Calculated properties

1. La₂FeIr₃As₄ [P4̄m2, No. 115]: r2SCAN states at the Fermi level 0.43 per eV per atom
2. PdTe [R3̄m, No. 166]: r²SCAN+rVV10 interband ε2 (3 eV) 4.4, interband ε2 (5 eV) 5.8
3. SrPbBi₂TiNb₂O₁₂ [I4mm, No. 107]: r2SCAN electrons per atom (filled shells, O 2p) 4.9, band centre from the valence band top (filled shells, O 2p) -2.76 eV
4. CsRb₂ZnH₅ [I4/mcm, No. 140]: r2SCAN electrons per atom (filled shells, H 1s) 1.6, band centre from the valence band top (filled shells, H 1s) -1.86 eV